| compound | system | theory | remark | 0/-1 CTL referenced to the 4H-SiC VBM [eV] |
|---|---|---|---|---|
| B_Si near the interface of SiO2 with the polar (0001) and (000-1) faces of 4H-SiC | d = 3.7 Å into 4H-SiC, interface 1: SiO2/Si-face 4H-SiC(0001) | TASK | one site in one model; the same calculation in HSE06 missed its lab check | 0.13 |